DFT results

Q: What does SCAN+rVV10 give for a neutral Nb monovacancy (next to 4 C and 2 N) in tetragonal C1 N3 Nb2 Ti2 in No. 99 (32-atom supercell, referenced to the pure elements) (remark: doubtful: it includes the strain energy of another functional's geometry)?
A: The formation energy E_f is 3.36 eV.

Task: estimate the MACE-MPA-0 (machine-learned potential) result for a neutral La monovacancy in cubic Ag5 La1 in No. 216 (24-atom host supercell, La-rich regime).
Answer: formation energy E_f 2.58 eV

Task: estimate the BLYP result for a neutral Co monovacancy (site 2 of 2) in tetragonal Al5 Co4 Pt1 in No. 123 (40-atom supercell, referenced to the pure elements) (remark: doubtful: it includes the strain energy of another functional's geometry).
Answer: formation energy E_f 0.75 eV

Q: What does r²SCAN give for a neutral As vacancy in CsH6AsC2Se2 in C2/c (48-atom cell, from the pure elements)?
A: The formation energy E_f is 1.83 eV.

Q: What does PET-OMat-S (machine-learned potential) give for the neutral Zn self-interstitial in hexagonal La6 Rh1 Zn2 in No. 189 (27-atom supercell, referenced to the pure elements)?
A: The formation energy E_f is -0.40 eV.

Task: estimate the GGA-PBEsol result for a neutral H interstitial in InGaBP3 in Cm (36-atom cell, from the pure elements).
Answer: formation energy E_f 0.60 eV

Task: estimate the r²SCAN result for a neutral C antisite on the N site (next to 6 Zr) in rhombohedral C1 N4 Nb1 Zr4 in No. 166 (30-atom supercell, referenced to the pure elements).
Answer: formation energy E_f 1.62 eV

Q: What does GGA-PBEsol give for a neutral O monovacancy (site 10 of 10) in triclinic ordered Ta0.5Nb1.5O5 in No. 1 (28-atom supercell, referenced to the pure elements) (remark: doubtful: it relaxed to a cell whose proportions differ from the given one's by over 8%)?
A: The formation energy E_f is 5.40 eV.

Q: What does GGA-PBEsol give for a neutral Nb antisite on the Pt site (next to 12 Pt) in monoclinic Nb1 Pt7 in No. 12 (32-atom host supercell, Pt-rich regime)?
A: The formation energy E_f is 0.74 eV.

Q: What does MACE-MPA-0 (machine-learned potential) give for a neutral Al monovacancy in tetragonal Ag5 Al4 in No. 139 (27-atom host supercell, Al-rich regime)?
A: The formation energy E_f is 0.29 eV.

Q: What does GGA-PBEsol give for a neutral Ni-on-Pt antisite (8-fold site) in Pt2Ni3Sn4 in P3m1 (36-atom cell, from the pure elements)?
A: The formation energy E_f is 0.89 eV.

Task: estimate the optB88-vdW result for a neutral H interstitial in HfPd2Ag in P4/mmm (32-atom cell, from the pure elements) (remark: doubtful: it includes the strain energy of another functional's geometry).
Answer: formation energy E_f 0.51 eV

Q: What does r²SCAN give for a neutral Se antisite on the S site (site 2 of 2) in monoclinic Cd5 S2 Se4 Zn1 in No. 8 (36-atom supercell, referenced to the pure elements)?
A: The formation energy E_f is 0.16 eV.

Q: What does HSE give for a neutral In antisite on the Ga site in hexagonal Ba3 Ga2 In3 in No. 194 (32-atom supercell, referenced to the pure elements) (remark: doubtful: it includes the strain energy of another functional's geometry)?
A: The formation energy E_f is -0.09 eV.

Task: estimate the MACE-MPA-0 (machine-learned potential) result for neutral interstitial O in cubic Al16 Ir7 Ti6 in No. 225 (29-atom supercell, referenced to the pure elements).
Answer: formation energy E_f -4.42 eV

Task: estimate the PET-OMAD-S (machine-learned potential) result for a neutral Zn interstitial in RhZnSn in F-43m (24-atom cell, from the pure elements).
Answer: formation energy E_f -0.17 eV